rhombohedral TiW3(0001) (space group R-3m), 3.7 Å thick film by WC (remark: doubtful: it includes the strain energy of another functional's geometry) => surface energy 3.46 J/m²
monoclinic AuAg5Zn6(100) (space group C2/m), 13.5 Å thick film by DFT-HSE06 (remark: doubtful: it includes the strain energy of another functional's geometry) => surface energy 0.86 J/m²
tetragonal Sc2IrPt(110) (space group P4/mmm), 4.5 Å thick film by N12 (remark: doubtful: it includes the strain energy of another functional's geometry) => surface energy 1.55 J/m²
rhombohedral Ti2GeN(11-20) (space group R-3m), 4.5 Å thick film by PET-OMat-S (machine-learned potential) => surface energy 1.72 J/m²
trigonal KLiHgF6(11-20) (space group P312), 8.1 Å thick film by DFT-r2SCAN => surface energy 0.22 J/m²
tetragonal Y5RhPd4(101) (space group P4/mmm), 13.5 Å thick film by vdW-DF3-opt2 (remark: doubtful: it includes the strain energy of another functional's geometry) => surface energy 1.59 J/m²
rhombohedral CsTlO2(11-20) (space group R-3m), 3.5 Å thick film by WC => surface energy 0.30 J/m²
rhombohedral InBiSe2(11-20) (space group R3m), 6.3 Å thick film by DFT-r2SCAN => surface energy 0.35 J/m²
hexagonal LaAg3In2(10-10) (space group P6_3/mmc), 12.4 Å thick film by DFT-PBEsol => surface energy 0.96 J/m²
ScIrO4 (space group P21/c), (001) surface, 3.5 Å film by DFT-HSE06 (remark: doubtful: it includes the strain energy of another functional's geometry) => surface energy 0.84 J/m²
monoclinic Ga4AlAsSb4(010) (space group Cm), 6.4 Å thick film by DFT-r2SCAN => surface energy 0.61 J/m²
BaCrO4 (space group Cmcm), (001) surface, 4.0 Å film by DFT-PBEsol => surface energy 0.26 J/m²
tetragonal In2Ga2BAs5(100) (space group I-4m2), 4.0 Å thick film by PET-MAD-S 1.6+D3(BJ) (machine-learned potential) => surface energy 0.60 J/m²
orthorhombic GaAl2PAs2(001) (space group Immm), 5.7 Å thick film by r2SCAN+D3(BJ) (remark: doubtful: it includes the strain energy of another functional's geometry) => surface energy 1.12 J/m²
orthorhombic Mn3P(001) (space group Cmcm), 5.2 Å thick film by PET-OMat-S (machine-learned potential) (remark: not the ground state) => surface energy 2.17 J/m²
hexagonal Nb2IrCo3(10-10) (space group P6_3/mmc), 4.1 Å thick film by DFT (LDA) (remark: doubtful: it includes the strain energy of another functional's geometry) => surface energy 3.15 J/m²